- interstitial O near the interface of amorphous HfO2 on amorphous In3GaZn2O8, 4.3 Å into the amorphous In3GaZn2O8 from interface 2, bonded to 1 In + 2 O at charge +2, bonded to 3 In + 1 Zn at charge -2: hybrid DFT (HSE06) (remark: one site in one model; the glass itself may hold the carrier; includes a wider rearrangement of the stack; not converged with the cell's size; this method missed its lab check) (0/-2) charge transition level above the a-In₃GaZn₂O₈ VBM 1.34 eV, E_C − E_t (0/-2, a-In₃GaZn₂O₈) 0.92 eV, (0/-2) charge transition level above the a-HfO₂ VBM 1.48 eV, E_C − E_t (0/-2, a-HfO₂) 4.07 eV